DFT results

At the DFT (PBEsol) level, an isolated Pd adatom on the bare ZrN(100) surface (unreacted adsorbed state) (remark: the same calculation in r2SCAN+rVV10 missed its lab check) shows an energy required to remove the adatom from the surface to vacuum as a free atom of 3.33 eV.

According to r2SCAN+rVV10 with HSE06 band edges + a hydrogenic model with r2SCAN's band mass, an Au interstitial (Auᵢ) in wurtzite CdSe (P6₃mc) (remark: a lower state may be missing; spin-orbit coupling matters here, and is left out; less sure for a partly filled d or f shell) has a (+1/0) CTL above the VBM of 1.57 eV and a (+1/0) CTL below the CBM of 0.02 eV.

At the optB88-vdW//rev-vdW-DF2 level, MoO₂Cl₂ on Mo(321) with 5.4 preadsorbed Si atoms per nm² (1.11 nm² of surface per periodic cell) (remark: the same calculation in rev-vdW-DF2 missed its lab check on clean surfaces; it may split as it lands; an adsorbed state may be short-lived) shows a change in adsorption energy relative to the clean surface (positive = weaker binding) of 2.21 eV.

At the harmonic transition-state theory on optB88-vdW//rev-vdW-DF2 level, the reaction H2O* → OH* + H* on Ru(0001) precovered with 2.5 acac per nm² (1.59 nm² cell, acac: acetylacetonate) (remark: the same calculation in rev-vdW-DF2 missed its lab check on clean surfaces' barriers; any barrier to entering the layer is left out) shows a log10 of the unblocked reaction probability per gas-surface encounter at 300 °C (no blocking by the layer) of -2.5.

At the HISS level, a defect pair of a W substitutional on Hf and a H interstitial (W_{Hf}–Hᵢ) in monoclinic HfO₂ (P2₁/c) (N↑ − N↓ equivalent to 2 μB at q = -1 and 1 μB at q = -2, higher-lying local minimum at q = -1) (remark: the host also self-traps holes; such values missed their lab check) shows a full width at half maximum of the emission band at 0 K for hole capture at charge -2 of 0.52 eV.

At the LDA on r2SCAN+rVV10 geometries level, a short-circuited IrO₂(100)/Hf₀.₅Zr₀.₅O₂(001)/IrO₂(100) capacitor with a polar Pca2_1 film and O-terminated electrodes (8 cation planes thick, ordered alloy, rutile IrO2 strained to fit the film, abrupt single-domain model, polarization counted from cubic fluorite, with 1/2 O removed for each outermost cation at its top interface, polarized toward the top interface) (remark: the same calculation in HSE06 missed its lab check; an electrode reconstructed; the film became distorted at an interface) shows an electron barrier height for polarization directed away from the interface of 3.09 eV, a Φn (P pointing toward the interface) of 1.36 eV, a Φp (P pointing away from the interface) of 0.89 eV and a hole Schottky barrier height with polarization pointing toward the interface of 2.62 eV.

At the rev-vdW-DF2 level, an ordered monolayer of the carboxylic acid C3H6O2 (R-COOH → RCOO* + ½ H2, R = ethyl) on bare Rh(111) (4.02 molecules per nm², 1 per cell) (remark: not checked against measurements) shows a reaction energy per molecule relative to the uncoated surface and gas-phase molecules (negative = favorable) of -1.02 eV, a SAM formation energy per area vs the unfunctionalized surface and gas-phase precursor (favorable when negative) of -4.1 eV/nm² and a work function Φ of the uncoated substrate of 5.46 eV.

According to r2SCAN on HSE06 geometries, W on Ga's site in wurtzite GaN (P63mc) (charge +2, spin 1/2, about Cs symmetry, nucleus: Ga with 4 N at 1.93 to 2.03 Å, 3.28 Å from the atom with the most spin) (remark: the isotropic part lacks core polarization; in a test radical the isotropic part was over 25% off the all-electron value) has an A_iso(⁶⁹Ga) of 126 MHz and an axial hyperfine coupling constant b of ⁶⁹Ga (with A∥ = a + 2b) of 7.17 MHz.

According to RPBE//rev-vdW-DF2, surface-bound CHCN on aluminum-terminated NiAl(100) (remark: the same calculation in rev-vdW-DF2 missed its lab check) has an energy of formation from CH₄(g), NH₃(g) and H₂(g) of 2.81 eV.

According to r2SCAN + T-matrix and Boltzmann transport, a Mn substitutional on In (Mn_{In}) in GaInZnO₄ (R3m) (ordered cell, q = +1, 3 unpaired spins, no phonon-electron scattering, n_def = 1e20 cm⁻³, isotropic average) (remark: this method missed its lab check on dopants that give free carriers; the defect's scattering is probably a little low; leaves out scattering by the defect's spin or reorientation; the change in the bonds probably reaches beyond the atoms calculated; the real, disordered material conducts heat much less well; probably a little high, from the phonon mesh) has a lattice thermal conductivity suppression (1 − κL/κL,0) at room temperature of 10 % and an increase in thermal resistivity at room temperature of 4.7 m K/kW.

At the DD-PBE0 on HSE06 geometries level, a Mn substitutional on Al (Mn_{Al}) in sapphire (Al₂O₃) (charge -1, spin 5/2, about C3 symmetry, nucleus: Al with 6 O at 1.80 to 2.00 Å, 3.16 Å from the atom with the most spin, mean of 3 alike) shows a quadrupole coupling constant CQ(²⁷Al) of -4.28 MHz and a N↑ − N↓ in the atom's Voronoi cell of 0.002 electrons.

At the PBEsol ΔSCF on r2SCAN+rVV10 geometries level, an I atom (bonded to 3 Co of the surface; one of 4 alike) of reacted SiI4 (split into Si (on Co) and 4 × I (on Co)) on clean Co(0001) surface (θ = 1.19 nm⁻²) (remark: its lab check passed, but had no case like this; other products may be lower) shows an I 3d5/2 BE (vs. EF, one-point calibration to experiment) of 619.53 eV.

According to HSE06 ΔSCF on r2SCAN geometries, a vacancy of Hf next to interstitial H in HfSiO4 (I41/amd) (charge -1, atom: O with 1 O at 1.49 Å, 1 Si at 1.71 Å and 1 Hf at 2.36 Å, 2.3 Å from the defect) (remark: such values missed their lab check) has an O 1s core-level shift (CLS) referenced to the ideal bulk crystal of 2.26 eV.

According to PBE0-D3(BJ)/SMD//B3LYP-D4 with no outer waters, the aqueous conversion of [Co(C2HO4)(H2O)5]²⁺ (octahedral, singlet, ligand bound by 1 carboxyl O, protonated at carboxyl O) to [Co(C2HO4)(H2O)4]²⁺ (octahedral, singlet, ligand bound by 2 carboxyl O, protonated at carboxyl O) (balanced by liquid water; ligand, in any protonation state: oxalate) (remark: not checked against measurements) has a standard free energy change ΔG° at 25 °C of -3.2 kJ mol⁻¹.

According to r2SCAN with HSE06 band edges, a Zn interstitial (Znᵢ) in Al₂MgO₄ spinel (Fd-3m) (at the chemical-potential limit giving the lowest formation energy, Δμ(Zn) = 0 eV (elemental reference)) (remark: a lower state may be missing; not checked against measurements) has an E_f(q = +2, EF = E_VBM) of -3.39 eV, an E_f(q = +1, EF = E_VBM) of 2.71 eV, an E_f(q = 0, EF = E_VBM) of 8.79 eV, an E_f(q = -1, EF = E_VBM) of 15.99 eV, an E_f(q = -2, EF = E_VBM) of 22.80 eV and an energy of defect formation with the Fermi level at the gap centre of 3.79 eV.

At the ωB97M-V//ωB97X-D3(BJ) level, gaseous VPhCl3 (name: trichloro(phenyl)vanadium) shows a proportion of V 3d character in the extra electron's orbital in the optimised anion structure of 77 %, a proportion of Cl 3p character in the extra electron's orbital in the optimised anion structure of 15 %, a proportion of C 2p character in the extra electron's orbital in the optimised anion structure of 6 % and a root-mean-square radius of the excess electron's orbital at the optimized anion geometry of 1.5 Å.

At the r2SCAN on HSE06 geometries level, Sc on Hf's site next to Sr on Hf's site in HfZrO4 (Pc) (polar orthorhombic phase, Hf and Zr in alternate (001) planes, charge 0, spin 1/2, about C1 symmetry, nucleus: Zr with 7 O at 2.02 to 2.32 Å, 2.12 Å from the atom with the most spin) (remark: a lower, rearranged state exists) shows a ⁹¹Zr nuclear quadrupole coupling constant (NQCC) of -22.6 MHz and a N↑ − N↓ in the atom's Voronoi cell of -0.011 electrons.

According to DFT (r2SCAN), Ni substituting for Ti at the coincidence interface of C54 TiSi₂(001) with Si-terminated 3C-SiC(111) (solute density one per 0.59 nm², 3:7 coincidence cell, 10.7° rotation, SiC strained by 1.6% and 1%, cell setting with a shortest and c longest) (remark: not checked against measurements; an idealized interface, with no sites tried inside the SiC) has a free-surface segregation energy (substitutional, bulk TiSi₂ reference, solute on the TiSi₂ fracture face, negative = binding) of -2.16 eV.

According to TASK on r2SCAN+rVV10 geometries, a shorted capacitor of polar (Pca21) Hf0.5Zr0.5O2 (001) on Ti-ended TiN(111) and under Au(111) (8 cation planes thick, ordered alloy, rock-salt TiN and fcc Au strained to fit the film, abrupt single-domain model, polarization counted from cubic fluorite, polarized away from the top interface) (remark: not checked against measurements; the film became distorted at an interface) has an out-of-plane electric field E_film (negative if opposed to the polarization P) of -12.1 MV/cm.

According to HSE06 ΔSCF, an O atom (bonded to 1 H at 0.98 Å and 1 Si at 1.66 Å with an angle of 115°; bonded to the added H; 0.4 Å into the amorphous InGaZnO4 from the interface) at an O vacancy with added 2 H (charge +4; 0.2 Å into the amorphous SiO2 from the interface) in a stack of amorphous SiO2 on amorphous InGaZnO4 (model 2) (remark: atoms' shifts narrowly missed their lab check; one small model of the interface; atoms move off their sites; the passivant doesn't stay bonded at the defect) has an O 1s core-level shift (CLS) referenced to the same atom in the defect-free cell of 3.27 eV.

According to hybrid DFT (HSE06), a defect pair of a Mg substitutional on Si and a vanadium substitutional on Si in 4H-SiC (P6₃mc) (4H polytype, charge -2, spin 1/2, on the quasi-cubic site of Si and the quasi-cubic site of Si, about C1 symmetry, nucleus: V with 4 C at 1.85 to 2.01 Å, part of the defect and with the most spin) has a N↑ − N↓ in the atom's Voronoi cell of 1.037 electrons, a spin-up minus spin-down s occupation in the atom's PAW sphere of 0.009 electrons, an atomic p spin population ρp (PAW sphere) of 0.002 electrons and a d-orbital spin population in the atom's PAW sphere of 1.008 electrons.

At the r2SCAN on r2SCAN+rVV10 geometries level, the reaction Ti-O + HCl → Ti-Cl + H-O of one molecule with one Ti-O bond in vitreous SrTiO₃ (one site chosen for a low-lying TS, bond length 1.79 Å, attacked Ti neighbors: 5 O, leaving O neighbors: 2 Ti + 1 Sr, angles to the bond: 106°, 157°) (remark: the same calculation in r2SCAN+rVV10 missed its lab check on reaction energies; a learned potential made the glass; other bonds change too; the search is unsure in glasses with a metal; the molecule falls apart with no barrier; the attacked bond doesn't fully break) shows a ΔE_rxn (vs. free molecule + empty glass, negative = favourable) of -0.56 eV.

According to rev-vdW-DF2, the reaction 1/3 ScSi(s) + SiH3Cl(g) → 1/3 ScCl3(s) + 4/3 Si(s) + 3/2 H2(g) (remark: not checked against measurements) has an E_elec(products) − E_elec(reactants) of -1.14 eV, a free energy of reaction, ΔGr, at 200 °C and a partial pressure of 1 bar for each gas of -1.25 eV, a free energy of reaction, ΔGr, at 300 °C and a partial pressure of 1 bar for each gas of -1.26 eV and a free energy of reaction, ΔGr, at 400 °C and a partial pressure of 1 bar for each gas of -1.28 eV.

At the RPBE level, a defect pair of substitutional Ga and substitutional N (Ga_{Ge}–N_{Ge}) in Ge (at the measured lattice, charge 0, C3v symmetry, local vibrational mode: the 2nd highest of 2) shows a harmonic wavenumber for a supercell of 64 lattice sites with single-k-point sampling of 404 cm-1.

According to r2SCAN+rVV10, the pristine monoclinic WO₃(001) slab after adding 2.8 HCl per nm² as adsorbate (simulation cell with a 1.08 nm² cross-section parallel to the surface) has a ΔV_vac relative to the unmodified surface, referenced to the bulk-like potential in the slab interior of 0.15 eV.

According to RPBE on r2SCAN+rVV10 geometries, a wurtzite Zn₀.₆₇Mg₀.₃₃O(0001) film sandwiched between N-terminated ZrN(111) electrodes under short-circuit conditions (8 cation layers thick, ordered alloy with minority cations in zigzag chains, rock-salt ZrN strained to match the film, abrupt interfaces, single domain) (remark: the same calculation in HSE06 missed its lab check; an electrode reconstructed; a band edge is near the Fermi level in r2SCAN+rVV10, so carriers may spill into the film) has an electron barrier height for polarization directed away from the interface of 0.70 eV, a Φn (P pointing toward the interface) of 0.13 eV, a Φp (P pointing away from the interface) of 1.15 eV and a hole Schottky barrier height with polarization pointing toward the interface of 1.72 eV.

At the DFT (r2SCAN) level, an O atom (bonded to 1 In and 2 Ga; 2.60 Å from the defect) at interstitial H (charge -1; as H on metal; nearest metals Ga at 1.5 Å, In at 2.3 Å, Ga at 2.3 Å, Ga at 3.5 Å and Ga at 3.5 Å) in amorphous indium-gallium oxide (1:5 In:Ga) (remark: such values missed their lab check; a learned potential made the glass; usually not the lowest form at this charge; includes a lasting rearrangement of the glass) shows a ¹⁷O NMR quadrupolar coupling parameter C_Q of 5.45 MHz and an EFG asymmetry parameter η of 0.11.

At the r2SCAN+rVV10 level, a shorted capacitor of polar (Pca21) Hf0.5Zr0.5O2 (001) between Mo(110) electrodes (8 cation planes thick, ordered alloy, bcc Mo strained to fit the film, single domain, polarization counted from cubic fluorite, with Sn in place of all the outermost cations at its top interface, polarized toward the top interface, planes counted from the interface that the polarization points away from) (remark: not checked against measurements; an interface reacted) shows an average atoms-in-molecules (AIM) charge per cation in cation layer 7 of 2.66 e and an average atoms-in-molecules (AIM) charge per cation in cation layer 8 of 1.39 e.

At the RPBE on r2SCAN geometries level, vacancy-mediated Pt diffusion in Mo₃Si (Pm-3n) (on the Mo sublattice, in a pair with one Mo vacancy) (remark: not checked against measurements) shows a vacancy–solute binding energy, positive for attraction of 1.21 eV.

According to DFT (r2SCAN), vacancy-mediated Pt diffusion in TaN (P-62m) (on the Ta sublattice, in a pair with one Ta vacancy) (remark: not checked against measurements; may not be converged with the cell's size) has a vacancy–solute binding energy, positive for attraction of 0.11 eV.

At the rev-vdW-DF2 level, the band of the Hf-Cl stretch of Cl bonded to Hf (mixed with the torsion of OH bonded to Si; 2 modes per cell) at the reacting site after the step O-H* + HfCl4 → O-HfCl3* + HCl on amorphous SiO2 with 4.1 OH per nm² (1.5 nm² cell) (remark: such values missed their lab check in r2SCAN+rVV10; one small patch, and a learned potential made the glass; the product may have lower forms; less sure, as it couples to atoms that were held) shows a harmonic vibrational frequency (intensity-weighted average) of 381 cm-1.

At the HSE06 ΔSCF on r2SCAN+rVV10 geometries level, a surface In atom (bonded to 5 O, and to N of the adsorbate; 1.1 Å below the adsorbate-free surface's top heavy atom) beside the adsorbed product of the step O-Sn(NMe2)3* + H2O → O-Sn(NMe2)2(OH)* + HNMe2 (earlier: Sn(NMe2)4 binds at O-H and loses NMe2 as HNMe2) on hydroxylated (111)-oriented slab of bixbyite In₂O₃ with 3.4 bridged OH groups per nm² (θ = 0.56 nm⁻²) (remark: its lab check passed, but had no case like this; the product may have lower forms) shows an In 3d5/2 binding energy shift relative to the substrate peak of 0.10 eV.